According to r2SCAN+rVV10, tetragonal La<sub>2</sub>CoInBi in P4/mmm has an interband ε2 (3 eV) of 18 and an interband ε2 (5 eV) of 7.2.

At the r2SCAN+U level, orthorhombic EuMn<sub>2</sub>O<sub>5</sub> in Pbam shows an interband ε2 (3 eV) of 4.2 and an interband ε2 (5 eV) of 5.0.

According to DFT-r2SCAN, monoclinic Sr<sub>5</sub>Al<sub>2</sub>Sn<sub>5</sub> in C2/m has an interband ε2 (3 eV) of 10 and an interband ε2 (5 eV) of 5.4.

At the DFT-r2SCAN level, orthorhombic Zr<sub>5</sub>Ga<sub>2</sub>Se<sub>2</sub> in Cmce shows an interband ε2 (3 eV) of 12 and an interband ε2 (5 eV) of 9.3.